1. Hf2ZrGa3 (Cmmm), +2.25% biaxial strain in the (001) plane, other dimensions held: HSE06 hybrid DFT computed band gap 0.00 eV
2. Ir2CuTa (Fm-3m): HSE06 hybrid DFT volume 14.4 Å³ per atom
3. MgBeZn4Te6 (P3m1): PET-OMat-S (machine-learned potential) elastic constant C44 16.91 GPa, Poisson's ratio (Hill average) 0.300, longitudinal speed of sound in a polycrystal 3.698 km/s, transverse speed of sound in a polycrystal 1.976 km/s, elastic Debye temperature 213.4 K
4. Co2ZnSn (Fm-3m): PET-OMat-S (machine-learned potential) volume 13.5 Å³ per atom
5. NbGaF6 (P312), +1.6% biaxial strain in the (0001) plane: r2SCAN meta-GGA (remark: doubtful: it relaxed to a cell whose proportions differ from the given one's by over 8%; without LO-TO splitting) highest zone-center phonon frequency 660 cm⁻¹
6. Mg3Cu3In (R-3m), on the lattice of Mg3Rh3In: r2SCAN+SOC (remark: doubtful) density of states within about 0.2 eV of the Fermi level 0.303 states/eV per atom
7. TiNbF6 (Fm-3m): PBEsol+SOC (remark: doubtful: a missing or small moment may come from starting with too little spin, or none) net magnetic moment 0.04 μB per atom
8. SrCaC2O6 (R-3): SCAN+rVV10 hole mass (harmonic mean over directions) 2.694 m_e
9. ordered TiIn0.5Ga0.5 (P4/mmm): r2SCAN meta-GGA resistivity from phonons at 300 K (in the basal plane) 12.62 μΩ cm, resistivity from phonons at 300 K (along c) 60.12 μΩ cm, electron-phonon coupling constant λ 0.235, electrons' mean free path at 300 K 8.193 nm
10. CrB-type NbB, +1.6% biaxial strain in the (001) plane, other dimensions held: GGA-PBEsol lowest optical phonon at the zone centre (negative if imaginary) 213.7 cm⁻¹
11. Mg3Al (Fm-3m): MACE-MPA-0 (machine-learned potential) (remark: without LO-TO splitting) highest zone-center phonon frequency 234 cm⁻¹
12. TiRuGe (P-62m): SOGGA formation energy -0.69 eV per atom